Simulation summary

MgO (Fm-3m), Bi on Mg's site by DFT-HSE06 -> d_min(Bi–O), q = 0 2.32 Å, displacement of Bi from the lattice site in charge state 0 0.01 Å, d_min(Bi–O), q = -1 2.36 Å, displacement of Bi from the lattice site in charge state -1 0.01 Å
HfZrO4 (Cmmm), Bi on Zr's site by DD-RSH-CAM -> d_min(Bi–O), q = +1 2.07 Å, displacement of Bi from the lattice site in charge state +1 0.00 Å, d_min(Bi–O), q = -1 2.26 Å, displacement of Bi from the lattice site in charge state -1 0.00 Å
tetragonal PbTiO3 (P4mm), Bi on Pb's site by DFT-HSE06 -> d_min(Bi–O), q = +1 2.25 Å, displacement of Bi from the lattice site in charge state +1 0.20 Å, d_min(Bi–O), q = 0 2.25 Å, displacement of Bi from the lattice site in charge state 0 0.19 Å
rutile TiO2, Bi_Ti defect by DD-RSH-CAM -> d_min(Bi–O), q = +1 2.05 Å, displacement of Bi from the lattice site in charge state +1 0.00 Å, d_min(Bi–O), q = -1 2.21 Å, displacement of Bi from the lattice site in charge state -1 0.00 Å
O6 Pb2 Ti1 Zr1 (R3m), Bi_Pb defect, site 3a, first coordination shell 9 × O, average site–O distance 2.77 Å by DFT-r2SCAN (remark: this charge state isn't settled) -> d_min(Bi–O), q = +3 2.20 Å, displacement of Bi from the lattice site in charge state +3 0.26 Å, d_min(Bi–O), q = +1 2.17 Å, displacement of Bi from the lattice site in charge state +1 0.35 Å, d_min(Bi–O), q = 0 2.23 Å, displacement of Bi from the lattice site in charge state 0 0.43 Å
α-SnO (P4/nmm), Bi_Sn defect by DFT-HSE06 -> d_min(Bi–O), q = +1 2.20 Å, displacement of Bi from the lattice site in charge state +1 0.01 Å